Simulation summary

Crystal  Space group  Functional  Result
Ho-Ni-Al compound Ho2Ni2Al  Immm  r2SCAN meta-GGA  worst-axis ρ_0λ 26.2 ×10⁻¹⁶ Ω m²
TlPuO3 (thallium plutonium oxide)  Fd-3m  r²SCAN+U  local magnetic moment on Pu 2.80 Bohr magnetons; local magnetic moment on O -0.07 Bohr magnetons